| compound | space group | functional | remark | excess enthalpy over a mechanical mixture of P-3m1 Sn2Te3 and P-3m1 Sn2S3 [meV atom⁻¹] |
|---|---|---|---|---|
| Sn2TeS2 | C2/m | DFT-LDA | doubtful: the cell and its end members may not have kept one structure | 5.020 |